DFT results

| Formula | Symmetry | System | Method | Electron work function [eV] |
|---|---|---|---|---|
| YIrPtSi2 | P4/nmm | (100) slab, 8.2 Å slab | HSE06 | 4.47 |
| Hf2Ti2C3N | R-3m | (11-20) slab, 7.9 Å slab | r²SCAN | 3.62 |